Simulation summary

We ran GGA-PBEsol on a SnGa₂Te(110) slab (I4̄2d) (6.5 Å slab) and found that its E_vac − E_F is 4.55 eV.
We ran HSE06 on a thin (110)-oriented layer of ZnCu₂Au (~9 Å thick ({101} of the parent tetragonal lattice)) and found that its E_vac − E_F is 4.80 eV.
We ran r²SCAN on a GaAgSc₂(110) slab (P4/mmm) (9.3 Å slab) and found that its E_vac − E_F is 3.79 eV.
When the (110) surface of Au8Ga2Sb (C2/m) (11.2 Å film) is calculated with GGA-PBEsol (remark: doubtful: the cells may differ in a second way, such as a distortion that only some of them made, so their differences needn't come from the stated change), the E_vac − E_F is 4.75 eV.
When a Ga₂AgSc₈(110) slab (C2/m) (4.4 Å slab) is calculated with HSE06, the E_vac − E_F is 3.11 eV.
We ran r²SCAN on neutral antisite tin on the selenium sublattice (site 4 of 6) in a sheet of SnTiSSe₃ (calculated in a cell of 36 atoms) (remark: doubtful) and found that its E_vac − E_F is 5.31 eV.
When a GaIn₂Te₃(100) slab (I4/mmm) (6.4 Å slab) is calculated with r²SCAN, the E_vac − E_F is 4.82 eV.
When a MoTaN(112̄0) slab (R3m) (4.4 Å slab) is calculated with rev-vdW-DF2, the E_vac − E_F is 3.90 eV.
We ran rVV10 on a two-dimensional (2D) nanosheet of Hf₃ScTe₈ (C2/m) (2-layer-thick film) (remark: doubtful) and found that its E_vac − E_F is 5.40 eV.
We ran GGA-PBEsol on the (001) surface of Mg2Pd2Ga3 (C2/m) (12.4 Å film) and found that its E_vac − E_F is 4.08 eV.
When an AlNiIrY₂(100) slab (Imm2) (4.1 Å slab) is calculated with HSE06, the E_vac − E_F is 3.20 eV.
When a (0001) film of MgGa2 (about 10 Å thick, with Al for the outermost Ga) is calculated with r²SCAN, the E_vac − E_F is 4.47 eV.